PBE0-D3(BJ) predicts that gaseous [LaF3]2 has a d_min(La-F), central atom to ligand of 2.095 Å, a longest lanthanum-fluorine distance from centre to ligand of 2.353 Å, an intrinsic atomic orbital (IAO) charge of the central La atom of 1.55 e, a QTAIM charge on the central La of 2.32 e and an interatomic distance between the two central atoms of 3.839 Å.